First-principles data

elementary step SiI₃CH₂CHCH₂* → CH₂CHCH₂* + SiI₃* on CoSi(100) with mixed Co/Si termination; harmonic transition-state theory on optB88-vdW//rev-vdW-DF2 (remark: the same calculation in rev-vdW-DF2 missed its lab check on barriers; a lower path, on which other bonds change too, may exist); log10 of the rate constant of the forward reaction in s⁻¹ at 200 °C: 3.0; log10 of the rate constant of the forward reaction in s⁻¹ at 300 °C: 4.9; log10 of the rate constant of the forward reaction in s⁻¹ at 400 °C: 6.3; log10 of the backward rate constant in site⁻¹ s⁻¹ at 300 °C and unit coverages: -6.4; log₁₀ of the surface reaction probability per collision from the gas phase at 300 °C: 0.0
methanol adsorbed on clean Mo(110), molecular adsorption, coverage 0.89 nm⁻²; r2SCAN+rVV10 (remark: this method missed its lab check; at best metastable, as a reacted form is lower in r2SCAN+rVV10); adsorbate binding energy E_b (more negative = stronger binding): -0.97 eV
bare AlN(10-10), surface Al atom (bonded to 3 N, and to C of the adsorbate; 0.1 Å above the adsorbate-free surface's top heavy atom; one of 2 alike) beside intact adsorbed InMe3, coverage 1.08 per nm²; HSE06 ΔSCF on r2SCAN+rVV10 geometries (remark: its lab check passed, but had no case like this; partly dissociated, with a bond stretched by over 18%; its calibration, in a metal, may not carry over; at best metastable, as a reacted form is lower); Al 2p3/2 core-electron binding energy (CEBE) from the adsorbate-free substrate's vacuum level on a scale anchored to one measured line: 77.34 eV
HfSiO₄ (space group I4₁/amd), Ti-on-Si substitution (Ti_Si); r2SCAN with HSE06 band edges (remark: this method missed its lab check on levels); zero-phonon transition energy for hole capture by the q = -1 defect: 5.73 eV; relaxation energy E_rel (hole capture, initial charge -1): 0.96 eV; average phonon energy for hole capture in charge state -1: 91 meV; lower bound on the electron–phonon coupling strength (Huang–Rhys S) for hole capture at defect charge -1: 10.5; classical barrier height E_b for nonradiative h⁺ capture at q = -1: 5.92 eV; luminescence band width at 300 K for capture of a hole by the defect with charge -1: 0.72 eV
isolated C⁰–P⁰ atom pair, lowest electronic state found, relative to the separated-atom limit; scalar-relativistic ωB97M-V (remark: not checked against measurements); interatomic potential energy U(r) at r = 1.3 Å: -2.738 eV; interatomic potential energy U(r) at r = 1.4 Å: -4.602 eV
amorphous Ga2O3, Ga atom (bonded to 4 O; 3.21 Å from the defect) at an O vacancy holding one H (charge +1; as H on metal; the missing O was bonded to 3 Ga; nearest metals Ga at 1.8 Å, Ga at 2.0 Å, Ga at 2.3 Å, Ga at 3.1 Å and Ga at 3.2 Å); LAK on r2SCAN geometries (remark: such values missed their lab check; a learned potential made the glass); C_Q (e²qQ/h) of ⁷¹Ga: 18.2 MHz
the gas-phase dissociative ionization e⁻ + Ti(OEt) → Ti⁺ + OEt + 2 e⁻; PBE0-D3(BJ)//ωB97X-D3(BJ) (remark: not checked against measurements; a ground state's spin is unsure; a structure keeps a stray imaginary mode); E_th (thermochemical, 0 K): 10.51 eV
methyl-functionalized amorphous SiO₂ (model of SiOCH) with 2.8 Si-CH₃/nm² and 1.4 OH/nm², full inhibitor layer of FC6H4NH2 (bound by FC6H4NH2 → C6H5NF* + H*, opening a bond of the surface), supercell area 1.45 nm², surface density 3.4 molecules per nm²; r2SCAN+rVV10 (remark: one patch of a glass that a learned potential made; the slab may have a lower form; this layer may not form); average length of the N–Si bonds anchoring the molecules to the surface: 1.72 angstrom; average Bader partial charge of the largest surface-bound fragment of a molecule: -0.80 e; Δμ per cell vs. the uninhibited surface (positive for positive end outward): -0.82 e Å
monoclinic HfO2 (space group P21/c), W on Hf's site next to a vacancy of O, in its lowest form at each charge; DD-r2SCAN (remark: its two charges lie on unlike sites or axes; not checked against measurements); charge-state transition level (0/-) referenced to the VBM: 5.07 eV; pressure derivative of the (0/-1) level position above the valence-band maximum: 31 meV/GPa; pressure coefficient of E_C − ε(0/-1): -23 meV/GPa
CHCH₂CH₂C* → CCH₂CH₂C* + H* on Ru(0001); harmonic transition-state theory on rev-vdW-DF2 (remark: this method missed its lab check on barriers); log10 of the rate constant of the forward reaction in s⁻¹ at 200 °C: 12.6; log10 of the rate constant of the forward reaction in s⁻¹ at 300 °C: 12.7; log10 of the rate constant of the forward reaction in s⁻¹ at 400 °C: 12.8; log10 of the backward rate constant in site⁻¹ s⁻¹ at 300 °C and unit coverages: 8.2
gaseous ZnCl(NEtMe), name: chloro(ethylmethylamido)zinc; ωB97X-D3(BJ); d(Zn–Cl): 2.095 angstrom; d(Zn–N): 1.805 angstrom; Cl–Zn–N interatomic angle: 179 degrees
SiC (space group P63mc), stacking fault (3,3) on (0001), 4H polytype, Zhdanov numbers counted towards the Si face; LDA on r2SCAN geometries (remark: not checked against measurements); fault energy per unit area: 4.5 mJ/m²
V_O defect in the interface region of a-HfO₂ on a-InGa₃Zn₂O₈, z = 3.4 Å into a-HfO₂ (z = 0 at interface 1), bonding neighbors: 4 Hf, E_F = 0 at the a-InGa₃Zn₂O₈ VBM, O₂ molecules as chemical potential reference; HISS (remark: one site in one model; not converged with the cell's size; a lower structure may be missing; not checked against measurements); E_form(q = +2): -4.81 eV
aqueous [Ag(NH2OH)2(H2O)2]⁺, seesaw, singlet, ligand bound by 2 amine N, protonated at O on N ×2; ligand, in any protonation state: hydroxylamine; ωB97M-V/SMD//B3LYP-D4 with 12 explicit outer waters; combined IAO charge of all outer-sphere H2O molecules: 0.07 e
amorphous In-Ga-Zn oxide (In:Ga:Zn = 10:1:1), O atom (bonded to 3 In and 1 Zn; 3.81 Å from the defect) at interstitial H (charge -1; as a hydroxyl; nearest metals In at 2.4 Å, In at 2.5 Å, In at 2.6 Å, In at 2.9 Å and In at 3.1 Å); HSE06 on r2SCAN geometries (remark: such values missed their lab check; a learned potential made the glass; it may ionize in a larger cell; metals trap two of the electrons, and in HSE06 such forms are almost never as stable as charge +1); ¹⁷O quadrupole coupling constant (C_Q): 1.37 MHz
electron-induced heterolytic cleavage SiH₂I → SiH₂⁺ + I⁻ in the gas phase; ωB97M-V//ωB97X-D3(BJ) (remark: not checked against measurements); E_th (thermochemical, 0 K): 8.22 eV
transition state of the gas-phase ligand exchange Ir(EtCp)(chd) + AlH3 → IrH(chd) + AlH2(EtCp), singlet path, step 1 of 2; chd: 1,3-cyclohexadiene; ωB97X-D3(BJ); r_Al–C (bond formed during the reaction): 2.25 angstrom; Mayer bond order of the new Al–C bond made by the reaction: 0.44
Al₃Sc (space group Pm3̄m), unsupported 0.61-nm-thick nanosheet with (100) faces, made, 3-atomic-layer slab, Al termination on both surfaces, ordered Cl overlayer adsorbed on the upper one at a coverage of 6 atoms/nm², 300 K, current ∥ [010]; RPBE on rescaled r2SCAN geometries (remark: not checked against measurements); width-normalized ballistic conductance at ΔE_F = -0.2 eV: 5.47 G₀/nm; width-normalized ballistic conductance at ΔE_F = -0.1 eV: 5.34 G₀/nm; width-normalized ballistic conductance at ΔE_F = +0.1 eV: 4.92 G₀/nm; width-normalized ballistic conductance at ΔE_F = +0.2 eV: 4.71 G₀/nm
the gas-phase dissociative electron attachment e⁻ + NCl → N + Cl⁻; B2GP-PLYP-D3(BJ)//ωB97X-D3(BJ) (remark: not checked against measurements); E_th (thermochemical, 0 K): -0.86 eV
gaseous Mo(OH)4, name: tetrahydroxomolybdenum; B2GP-PLYP-D3(BJ)//ωB97X-D3(BJ) (remark: not checked against measurements); vertical ionization energy: 7.76 eV; first adiabatic ionization energy: 6.95 eV
gas-phase ion-pair formation e⁻ + nBuOH → CH3CH2CH2CH2O⁺ (rearranged) + H⁻ + e⁻, parent molecule: 1-butanol; ωB97M-V//ωB97X-D3(BJ) (remark: not checked against measurements); E_th (thermochemical, 0 K): 9.60 eV
wurtzite ZnO with Cd on 8.33% of the cation sites, stress-free, one quasi-random Zn44Cd4O48 cell; r2SCAN+rVV10 (remark: not checked against measurements); cell parameter a: 3.257 angstrom; cell length c: 5.233 angstrom
[Zr(OH)₃(H₂O)₃]+ (solvent: water), octahedral coordination, spin singlet; B3LYP-D4/C-PCM with 12 explicit outer waters; mean bond length ⟨Zr–OH⟩: 2.008 angstrom; average Zr–OH₂ bond length: 2.275 angstrom; mean H-bond count with outer waters (solute as donor): 8; ⟨n_HB⟩ accepted from outer-shell waters: 3.5
Ti(CH3NCH2)(N(CH3)2)3 adsorbed on Al-terminated Al3Ti(110); rev-vdW-DF2; smallest bond length between Ti of the adsorbate and Al of the surface: 3.05 angstrom; smallest bond length between C of the adsorbate and Al of the surface: 2.15 angstrom; smallest bond length between N of the adsorbate and Al of the surface: 1.96 angstrom; Ti-C bond length of the adsorbed species: 2.43 angstrom; longest Ti-N bond length in the adsorbate: 2.31 angstrom; longest C-N bond length in the adsorbate: 1.48 angstrom